baddeleyite-type HfO₂, Hf-site Re, net spin 3 μB at charge 0 and 2 μB at charge -1
functional: HISS
remark: such values missed their lab check
relaxation energy (charge 0, from the geometry of charge -1): 0.93 eV
Huang Rhys factor (charge 0, from the geometry of charge -1): 16
effective phonon energy (charge 0, along the 0/-1 configuration coordinate): 50 meV
relaxation energy (charge -1, from the geometry of charge 0): 0.90 eV
Huang Rhys factor (charge -1, from the geometry of charge 0): 16
effective phonon energy (charge -1, along the 0/-1 configuration coordinate): 48 meV

β-Si₃N₄, Si-site P, net spin 0 μB at charge -1 and 1 μB at charge -2
functional: HISS
remark: it has rearranged away from the named sites; one charge is never the lowest (negative U); such values missed their lab check
relaxation energy (charge -1, from the geometry of charge -2): 2.36 eV
Huang Rhys factor (charge -1, from the geometry of charge -2): 31
effective phonon energy (charge -1, along the -1/-2 configuration coordinate): 72 meV
effective phonon energy (charge -2, along the -1/-2 configuration coordinate): 38 meV
emission width at 0 K (hole capture at charge -2): 0.67 eV

GaN, Ga-site Pt, net spin 2 μB at charge -1 and 1 μB at charge -2
functional: HISS
remark: such values missed their lab check
relaxation energy (charge -1, from the geometry of charge -2): 0.90 eV
Huang Rhys factor (charge -1, from the geometry of charge -2): 41
effective phonon energy (charge -1, along the -1/-2 configuration coordinate): 19 meV
relaxation energy (charge -2, from the geometry of charge -1): 0.77 eV
Huang Rhys factor (charge -2, from the geometry of charge -1): 42
effective phonon energy (charge -2, along the -1/-2 configuration coordinate): 16 meV

4H-SiC (P63mc), vanadium (V, which isn't a vacancy) on Si's site, on the quasi-cubic site of Si, net spin 1 μB at charge 0 and 2 μB at charge -1
functional: HSE06
remark: such values missed their lab check
relaxation energy (charge 0, from the geometry of charge -1): 0.38 eV
Huang Rhys factor (charge 0, from the geometry of charge -1): 4.3
effective phonon energy (charge 0, along the 0/-1 configuration coordinate): 82 meV
relaxation energy (charge -1, from the geometry of charge 0): 0.38 eV
Huang Rhys factor (charge -1, from the geometry of charge 0): 4.4
effective phonon energy (charge -1, along the 0/-1 configuration coordinate): 80 meV

Si, interstitial Cd, net spin 0 μB at charge +2 and 1 μB at charge +1
functional: HSE06
remark: one charge is never the lowest (negative U); such values missed their lab check
relaxation energy (charge +2, from the geometry of charge +1): 0.01 eV
Huang Rhys factor (charge +2, from the geometry of charge +1): 0.34
effective phonon energy (charge +2, along the +2/+1 configuration coordinate): 32 meV
relaxation energy (charge +1, from the geometry of charge +2): 0.01 eV
Huang Rhys factor (charge +1, from the geometry of charge +2): 0.33
effective phonon energy (charge +1, along the +2/+1 configuration coordinate): 31 meV

α-quartz SiO₂ (#154), interstitial Pt, net spin 0 μB at charge +2 and 1 μB at charge +1
functional: r2SCAN
remark: a lower electronic state was found; such values missed their lab check
relaxation energy (charge +2, from the geometry of charge +1): 1.24 eV
Huang Rhys factor (charge +2, from the geometry of charge +1): 50
effective phonon energy (charge +2, along the +2/+1 configuration coordinate): 19 meV
relaxation energy (charge +1, from the geometry of charge +2): 1.74 eV
Huang Rhys factor (charge +1, from the geometry of charge +2): 94
effective phonon energy (charge +1, along the +2/+1 configuration coordinate): 15 meV

alpha-Al2O3 (R-3c), Os on Al's site, net spin 3 μB at charge +2 and 2 μB at charge +1
functional: r2SCAN
remark: such values missed their lab check
relaxation energy (charge +2, from the geometry of charge +1): 0.99 eV
Huang Rhys factor (charge +2, from the geometry of charge +1): 12
effective phonon energy (charge +2, along the +2/+1 configuration coordinate): 76 meV
relaxation energy (charge +1, from the geometry of charge +2): 1.00 eV
Huang Rhys factor (charge +1, from the geometry of charge +2): 12
effective phonon energy (charge +1, along the +2/+1 configuration coordinate): 76 meV

InGaZnO4 (P2/m), Si on Ga's site next to a vacancy of O, with its cations ordered, on the O site with 1 Ga + 3 In neighbours at a mean 2.15 Å, net spin 1 μB at charge +2 and 0 μB at charge +1, in a metastable form at charge +1
functional: r2SCAN
remark: one charge is never the lowest (negative U); the pair isn't bound at some charges; from an extrapolated curve; such values missed their lab check
relaxation energy (charge +1, from the geometry of charge +2): 0.50 eV
Huang Rhys factor (charge +1, from the geometry of charge +2): 18